Computed values

orthorhombic La₂Zr₂O₇ (lanthanum zirconium oxide) in Cmc2₁ by DFT-HSE06 → theoretical smallest valence-to-conduction band separation at the same k-point 5.34 eV, theoretical band gap including spin-orbit coupling 5.32 eV
triclinic Cu₂HgI₅ in P1 by DFT-HSE06 → theoretical smallest valence-to-conduction band separation at the same k-point 0.59 eV
K2PbZrS4 in P2/m by DFT-HSE06 → theoretical smallest valence-to-conduction band separation at the same k-point 1.32 eV, theoretical band gap including spin-orbit coupling 1.10 eV, theoretical lowest direct bandgap including spin-orbit interaction 1.29 eV
Sb2S3 in P21/c by DFT-HSE06 → theoretical smallest valence-to-conduction band separation at the same k-point 2.28 eV, theoretical band gap including spin-orbit coupling 2.19 eV, theoretical lowest direct bandgap including spin-orbit interaction 2.24 eV [observed: Sb2S3 (Pnma): smallest direct gap 1.72 eV (single crystal, direct, optical absorption); Sb2S3 (orthorhombic, Pnma): band gap 1.72 eV (298 K, direct)]
(H3O)ClO4 in P21/c by DFT-HSE06 → theoretical smallest valence-to-conduction band separation at the same k-point 7.95 eV, theoretical band gap including spin-orbit coupling 7.95 eV
monoclinic CsTlCoCl₄ in P2₁/m by DFT-HSE06 → theoretical smallest valence-to-conduction band separation at the same k-point 4.21 eV, theoretical band gap including spin-orbit coupling 4.13 eV
trigonal LaMnCrO₆ in P3̄1c by DFT-HSE06 → theoretical smallest valence-to-conduction band separation at the same k-point 2.15 eV
orthorhombic RbAgPu₂Se₄ in Cmcm by r2SCAN+rVV10 → theoretical smallest valence-to-conduction band separation at the same k-point 0.12 eV, theoretical band gap including spin-orbit coupling 0.11 eV